Simulation summary

transition-state theory on rev-vdW-DF2//r2SCAN+rVV10 gives the reaction [C4H9S]* + MoO2Cl2 → Cl* + [C4H9S]MoO2Cl at a full inhibitor layer of butanethiol (bound by BuSH + OH* → C4H9S* + H2O; 5.2 per nm²), less one molecule per cell, on a-InGaZnO$_4$ (6.9 OH/nm²) (1.16 nm² supercell, gas pressure 10 Pa) (remark: not checked against measurements; an unconfirmed saddle; one patch of a glass that a learned potential made; the separated products may be too high; the slab has a lower form; with estimated vibrations) a log10 of the net rate per site in s⁻¹ at 250 °C, ignoring competing reactions of 1.7, a log10 of the net rate per site in s⁻¹ at 400 °C, ignoring competing reactions of 1.3 and a log10 of the net rate per site in s⁻¹ at 550 °C, ignoring competing reactions of 1.1.

transition-state theory on rev-vdW-DF2//r2SCAN+rVV10 predicts that the reaction BuCCH → C6H9* + H* (by C-H scission; BuCCH = 1-hexyne) on bare Ru(0001) (1.01 nm² cell, gas at 10 Pa) (remark: this method missed its lab check on sticking probabilities; assumes that the H is carried off) has a log10 of the net rate per site in s⁻¹ at 150 °C, ignoring competing reactions of 4.4, a log10 of the net rate per site in s⁻¹ at 250 °C, ignoring competing reactions of 4.4, a log10 of the net rate per site in s⁻¹ at 350 °C, ignoring competing reactions of 4.4 and a log10 of the net rate per site in s⁻¹ at 450 °C, ignoring competing reactions of 4.3.

transition-state theory on ωB97M-V//r2SCAN+rVV10 gives the reaction N-H* + Hf(MeCp)2Me(OMe) → N-Hf(MeCp)2Me* + MeOH (with that N pulled off the surface, so that the unit has no bond to the surface; Hf(MeCp)2Me(OMe) = methoxo(methyl)bis(methylcyclopentadienyl)hafnium) on AlN(0001) with 75% of the surface Al atoms bearing NH$_2$ and 25% bearing NH$_3$ (1.00 nm² supercell, gas pressure 10 Pa) (remark: r2SCAN+rVV10 missed its lab check on sticking probabilities; a higher saddle may lie on the way; a product has no bond to the surface, and might desorb; the polar slab has an unscreened field; with estimated vibrations) a log10 of the net rate per site in s⁻¹ at 150 °C, ignoring competing reactions of -20.2, a log10 of the net rate per site in s⁻¹ at 250 °C, ignoring competing reactions of -16.7, a log10 of the net rate per site in s⁻¹ at 350 °C, ignoring competing reactions of -14.3 and a log10 of the net rate per site in s⁻¹ at 450 °C, ignoring competing reactions of -12.5.

transition-state theory on rev-vdW-DF2//r2SCAN+rVV10 predicts that the reaction O-H* + MoOF4 → O-MoF4(OH)* on amorphous Ta2O5 with 4.7 OH per nm² (1.27 nm² cell, gas at 10 Pa) (remark: this method missed its lab check on sticking probabilities; a lower path may exist; a proton moves first, over the path's highest saddle; includes a surface proton's move; one patch of a glass that a learned potential made; other bonds change too; the product can fall back, so it assumes a further step that takes 1 s; the slab has a lower form) has a log10 of the net rate per site in s⁻¹ at 150 °C, ignoring competing reactions of -0.9, a log10 of the net rate per site in s⁻¹ at 250 °C, ignoring competing reactions of -0.8, a log10 of the net rate per site in s⁻¹ at 350 °C, ignoring competing reactions of -2.6 and a log10 of the net rate per site in s⁻¹ at 450 °C, ignoring competing reactions of -4.1.

transition-state theory on r2SCAN+rVV10 gives the reaction MoOCl3* + H2 → MoHOCl2* + HCl on O-MoOCl$_3$*-bearing amorphous Al$_2$O$_3$ surface with 7.2 OH per nm², made by O-H* + MoOCl$_4$ → O-MoOCl$_3$* + HCl (1.11 nm² supercell, gas pressure 10 Pa) (remark: not checked against measurements; one patch of a glass that a learned potential made; the slab has a lower form) a log10 of the net rate per site in s⁻¹ at 150 °C, ignoring competing reactions of -9.2, a log10 of the net rate per site in s⁻¹ at 250 °C, ignoring competing reactions of -7.0, a log10 of the net rate per site in s⁻¹ at 350 °C, ignoring competing reactions of -5.5 and a log10 of the net rate per site in s⁻¹ at 450 °C, ignoring competing reactions of -4.4.

transition-state theory on optB88-vdW//r2SCAN+rVV10 predicts that the reaction O-H* + Ru(EtCp)2 → O-Ru(EtCp)* + EtCpH (Ru(EtCp)2 = bis(ethylcyclopentadienyl)ruthenium) at a full inhibitor layer of acetylacetone (enol) (bound by Hacac + OH* → C5H7O2* + H2O; 2.8 per nm²), less one molecule per cell, on (0001) surface of wurtzite CoO bearing 5.7 bridging OH groups per square nanometre, representing cobalt native oxide (1.40 nm² supercell, gas pressure 10 Pa) (remark: not checked against measurements; an unconfirmed saddle; other bonds change too; this method nearly closes the oxide's gap; with estimated vibrations) has a log10 of the net rate per site in s⁻¹ at 150 °C, ignoring competing reactions of -19.5, a log10 of the net rate per site in s⁻¹ at 250 °C, ignoring competing reactions of -15.9 and a log10 of the net rate per site in s⁻¹ at 350 °C, ignoring competing reactions of -13.5.

transition-state theory on optB88-vdW//r2SCAN+rVV10 gives the reaction O-H* + HBpin → O-B(pin)* + H2 (HBpin = pinacolborane) on amorphous SiO2 with 4.1 OH per nm² (1.45 nm² cell, gas at 10 Pa) (remark: r2SCAN+rVV10 missed its lab check on sticking probabilities; one patch of a glass that a learned potential made; the slab has a lower form) a log10 of the net rate per site in s⁻¹ at 150 °C, ignoring competing reactions of -4.7, a log10 of the net rate per site in s⁻¹ at 250 °C, ignoring competing reactions of -3.8, a log10 of the net rate per site in s⁻¹ at 350 °C, ignoring competing reactions of -3.5 and a log10 of the net rate per site in s⁻¹ at 450 °C, ignoring competing reactions of -3.3.

transition-state theory on r2SCAN+rVV10 gives the reaction Ru(tmm)(CO)3 → Ru(tmm)(CO)2* + CO (Ru(tmm)(CO)3 = tricarbonyl(trimethylenemethane)ruthenium) at a full inhibitor layer of acetic acid (bound by AcOH + OH* → C2H3O2* + H2O; 5.6 per nm²), less one molecule per cell, on Cu$_2$O(100) with 5.6×10¹⁴ cm⁻² bridging OH (copper native oxide model) (1.43 nm² supercell, gas pressure 10 Pa) (remark: not checked against measurements; with estimated vibrations) a log10 of the net rate per site in s⁻¹ at 150 °C, ignoring competing reactions of -19.6, a log10 of the net rate per site in s⁻¹ at 250 °C, ignoring competing reactions of -16.1 and a log10 of the net rate per site in s⁻¹ at 350 °C, ignoring competing reactions of -13.7.

transition-state theory on ωB97M-V//r2SCAN+rVV10 predicts that the reaction Ru(tmm)(CO)3 → Ru(tmm)(CO)2* + CO (Ru(tmm)(CO)3 = tricarbonyl(trimethylenemethane)ruthenium) at a full inhibitor layer of 3-hexyne (bound by hexyne + H* → C6H11*; 2.7 per nm²), less one molecule per cell, on amorphous TiO2 with 4.1 OH per nm² (1.46 nm² cell, gas at 10 Pa) (remark: not checked against measurements; an unconfirmed saddle; one patch of a glass that a learned potential made; the separated products may be too high; with estimated vibrations) has a log10 of the net rate per site in s⁻¹ at 150 °C, ignoring competing reactions of -11.3, a log10 of the net rate per site in s⁻¹ at 250 °C, ignoring competing reactions of -9.4 and a log10 of the net rate per site in s⁻¹ at 350 °C, ignoring competing reactions of -8.0.

transition-state theory on optB88-vdW//r2SCAN+rVV10 gives the reaction N-H* + Ru(EtCp)2 → N-Ru(EtCp)* + EtCpH (Ru(EtCp)2 = bis(ethylcyclopentadienyl)ruthenium) at a full inhibitor layer of 1,2,4-triazole (bound by triazole + NH2* → C2H2N3* + NH3; 3.4 per nm²) on a-Si$_3$N$_4$ surface bearing 4.3 NH$_2$ groups and 4.3 NH groups per nm² (1.16 nm² supercell, gas pressure 10 Pa) (remark: not checked against measurements; its edge-sharing tetrahedra may be unusually reactive; one patch of a glass that a learned potential made; the slab has a lower form; with estimated vibrations) a log10 of the net rate per site in s⁻¹ at 150 °C, ignoring competing reactions of -25.4, a log10 of the net rate per site in s⁻¹ at 250 °C, ignoring competing reactions of -20.8 and a log10 of the net rate per site in s⁻¹ at 350 °C, ignoring competing reactions of -17.7.

transition-state theory on r2SCAN+rVV10 predicts that the reaction Hf(NMe2)4 → C8H23HfN4* + H* (by C-H scission; Hf(NMe2)4 = tetrakis(dimethylamido)hafnium) at a full inhibitor layer of (diethylamino)trimethylsilane (bound by SiMe3(NEt2) → SiC7H18N* + ½ H2; 2.0 per nm²), less one molecule per cell, on clean W(110) surface (1.48 nm² supercell, gas pressure 10 Pa) (remark: not checked against measurements; an unconfirmed saddle; with estimated vibrations) has a log10 of the net rate per site in s⁻¹ at 150 °C, ignoring competing reactions of 4.1, a log10 of the net rate per site in s⁻¹ at 250 °C, ignoring competing reactions of 4.1 and a log10 of the net rate per site in s⁻¹ at 350 °C, ignoring competing reactions of 4.0.

transition-state theory on HSE06-D3(BJ)//r2SCAN+rVV10 predicts that the reaction [C4H9O3P]H* + Ru(EtCp)2 → [C4H9O3P]Ru(EtCp)* + EtCpH (Ru(EtCp)2 = bis(ethylcyclopentadienyl)ruthenium) at a full inhibitor layer of butylphosphonic acid (bound by BuPO3H2 + OH* → PC4H10O3* + H2O; 1.4 per nm²), less one molecule per cell, on amorphous WO$_3$, OH coverage 4.1 nm⁻² (native WOx model) (1.46 nm² supercell, gas pressure 10 Pa) (remark: not checked against measurements; one patch of a glass that a learned potential made; the product can fall back, so it assumes a further step that takes 1 s; with estimated vibrations) has a log10 of the net rate per site in s⁻¹ at 150 °C, ignoring competing reactions of -19.4, a log10 of the net rate per site in s⁻¹ at 250 °C, ignoring competing reactions of -13.8 and a log10 of the net rate per site in s⁻¹ at 350 °C, ignoring competing reactions of -11.0.

transition-state theory on optB88-vdW//r2SCAN+rVV10 predicts that the reaction MoCp2H2 → MoH2(C5H5)* + C5H5* (MoCp2H2 = bis(cyclopentadienyl)dihydridomolybdenum) on clean Cu(111) surface (0.88 nm² supercell, gas pressure 10 Pa) (remark: r2SCAN+rVV10 missed its lab check on sticking probabilities; a higher saddle may lie on the way; the product can fall back, so it assumes a further step that takes 1 s; the saddle covers only part of the step; with estimated vibrations) has a log10 of the net rate per site in s⁻¹ at 150 °C, ignoring competing reactions of -5.7, a log10 of the net rate per site in s⁻¹ at 250 °C, ignoring competing reactions of -6.2, a log10 of the net rate per site in s⁻¹ at 350 °C, ignoring competing reactions of -7.4 and a log10 of the net rate per site in s⁻¹ at 450 °C, ignoring competing reactions of -8.2.

transition-state theory on r2SCAN+rVV10 gives the reaction Ru(EtCp)2 → C14H17Ru* + H* (by C-H scission; Ru(EtCp)2 = bis(ethylcyclopentadienyl)ruthenium) at a full inhibitor layer of ethanol (bound by EtOH → C2H5O* + ½ H2; 5.4 per nm²), less one molecule per cell, on clean Co(0001) surface (1.47 nm² supercell, gas pressure 10 Pa) (remark: not checked against measurements; an unconfirmed saddle; assumes that the H is carried off; the reference layer relaxed to a lower form; with estimated vibrations) a log10 of the net rate per site in s⁻¹ at 150 °C, ignoring competing reactions of -10.3, a log10 of the net rate per site in s⁻¹ at 250 °C, ignoring competing reactions of -8.6 and a log10 of the net rate per site in s⁻¹ at 350 °C, ignoring competing reactions of -7.4.

transition-state theory on ωB97M-V//r2SCAN+rVV10 gives the reaction OH* + BuNH2 → C4H10N* + H2O (BuNH2 = butylamine) on a-HfO$_2$ (6.7 OH/nm²) (1.19 nm² supercell, gas pressure 10 Pa) (remark: r2SCAN+rVV10 missed its lab check on sticking probabilities; one patch of a glass that a learned potential made) a log10 of the net rate per site in s⁻¹ at 150 °C, ignoring competing reactions of -5.6, a log10 of the net rate per site in s⁻¹ at 250 °C, ignoring competing reactions of -1.5, a log10 of the net rate per site in s⁻¹ at 350 °C, ignoring competing reactions of -0.6 and a log10 of the net rate per site in s⁻¹ at 450 °C, ignoring competing reactions of -0.3.

transition-state theory on rev-vdW-DF2//r2SCAN+rVV10 gives the reaction Mo(NMe2)4 → C8H23MoN4* + H* (by C-H scission; Mo(NMe2)4 = tetrakis(dimethylamido)molybdenum) at a full inhibitor layer of butanethiol (bound by BuSH → C4H9S* + ½ H2; 5.9 per nm²), less one molecule per cell, on bare Mo(110) (1.54 nm² cell, gas at 10 Pa) (remark: not checked against measurements; a higher saddle may lie on the way; a product has no bond to the surface, and might desorb; an unconfirmed saddle; its electronic state is in doubt; with estimated vibrations) a log10 of the net rate per site in s⁻¹ at 150 °C, ignoring competing reactions of -41.8, a log10 of the net rate per site in s⁻¹ at 250 °C, ignoring competing reactions of -34.9 and a log10 of the net rate per site in s⁻¹ at 350 °C, ignoring competing reactions of -30.1.

transition-state theory on optB88-vdW//r2SCAN+rVV10 gives the reaction MoCl5 → MoCl4* + Cl* at a full inhibitor layer of butanethiol (bound by BuSH → C4H9S* + ½ H2; 5.6 per nm²), less one molecule per cell, on clean (100) surface of TiN (1.78 nm² supercell, gas pressure 10 Pa) (remark: not checked against measurements; from a constrained structure, not a true saddle; other bonds change too; the adsorbed precursor is ionized, so this holds only at about one per cell; the inhibitors move aside, over an unknown barrier; the reference layer relaxed to a lower form; the top may be a constrained point on the way into the layer; with estimated vibrations) a log10 of the net rate per site in s⁻¹ at 250 °C, ignoring competing reactions of -4.3, a log10 of the net rate per site in s⁻¹ at 400 °C, ignoring competing reactions of -3.5 and a log10 of the net rate per site in s⁻¹ at 550 °C, ignoring competing reactions of -3.0.

transition-state theory on HSE06-D3(BJ)//r2SCAN+rVV10 predicts that the reaction SiH2Cl2 → SiH2Cl* + Cl* on pristine Ge(100) with tilted dimers in a p(2×2) arrangement (1.28 nm² supercell, gas pressure 10 Pa) (remark: r2SCAN+rVV10 missed its lab check on sticking probabilities; a by-product's leaving isn't counted; a lower path may exist; the product can fall back, so it assumes a further step that takes 1 s) has a log10 of the net rate per site in s⁻¹ at 150 °C, ignoring competing reactions of 3.3, a log10 of the net rate per site in s⁻¹ at 250 °C, ignoring competing reactions of 2.2, a log10 of the net rate per site in s⁻¹ at 350 °C, ignoring competing reactions of 0.1 and a log10 of the net rate per site in s⁻¹ at 450 °C, ignoring competing reactions of -1.5.

transition-state theory on rev-vdW-DF2//r2SCAN+rVV10 predicts that the reaction MoCl5 → MoCl4* + Cl* on clean Ta(110) surface (1.23 nm² supercell, gas pressure 10 Pa) (remark: this method missed its lab check on sticking probabilities; a lower, reacted state exists; no saddle was found; the path is probably at a poor site; the product can fall back, so it assumes a further step that takes 1 s) has a log10 of the net rate per site in s⁻¹ at 150 °C, ignoring competing reactions of -1.9, a log10 of the net rate per site in s⁻¹ at 250 °C, ignoring competing reactions of -1.6, a log10 of the net rate per site in s⁻¹ at 350 °C, ignoring competing reactions of -1.4 and a log10 of the net rate per site in s⁻¹ at 450 °C, ignoring competing reactions of -1.3.

transition-state theory on rev-vdW-DF2//r2SCAN+rVV10 gives the reaction Si2H6 → SiH2(SiH3)* + H* (opening one of the surface's Si-Si bonds) on Si(100)-(2×1), with one Cl on each dimer atom (1.18 nm² cell, gas at 10 Pa) (remark: this method missed its lab check on sticking probabilities; a higher saddle may lie on the way; a lower, reacted state exists; the product can fall back, so it assumes a further step that takes 1 s; with estimated vibrations) a log10 of the net rate per site in s⁻¹ at 150 °C, ignoring competing reactions of -21.8, a log10 of the net rate per site in s⁻¹ at 250 °C, ignoring competing reactions of -19.0, a log10 of the net rate per site in s⁻¹ at 350 °C, ignoring competing reactions of -18.0 and a log10 of the net rate per site in s⁻¹ at 450 °C, ignoring competing reactions of -17.2.

transition-state theory on optB88-vdW//r2SCAN+rVV10 predicts that the reaction BuPO3H2 → O2P(OH)Bu* + H* (by O-H scission, on the surface's metal atoms; BuPO3H2 = butylphosphonic acid) on bare cubic TaN(100), distorted (1.54 nm² supercell, gas pressure 10 Pa) (remark: r2SCAN+rVV10 missed its lab check on sticking probabilities; a structure isn't fully relaxed; its electronic state is in doubt; the adsorbed molecule has all but reacted; the ideal slab's distortion is peculiar to this cell; with estimated vibrations) has a log10 of the net rate per site in s⁻¹ at 150 °C, ignoring competing reactions of 4.2, a log10 of the net rate per site in s⁻¹ at 250 °C, ignoring competing reactions of 4.3, a log10 of the net rate per site in s⁻¹ at 350 °C, ignoring competing reactions of 4.3 and a log10 of the net rate per site in s⁻¹ at 450 °C, ignoring competing reactions of 4.2.

transition-state theory on optB88-vdW//r2SCAN+rVV10 predicts that the reaction MoO2Cl2 → MoO2Cl* + Cl* at a full inhibitor layer of trimethoxy(propyl)silane (bound by Si(nPr)(OMe)3 → SiC6H15O3* + ½ H2; 1.8 per nm²) on clean Pt(111) surface (1.67 nm² supercell, gas pressure 10 Pa) (remark: not checked against measurements; from a constrained structure, not a true saddle; the product can fall back, so it assumes a further step that takes 1 s; the top may be a constrained point on the way into the layer; with estimated vibrations) has a log10 of the net rate per site in s⁻¹ at 250 °C, ignoring competing reactions of -4.1, a log10 of the net rate per site in s⁻¹ at 400 °C, ignoring competing reactions of -6.1 and a log10 of the net rate per site in s⁻¹ at 550 °C, ignoring competing reactions of -7.3.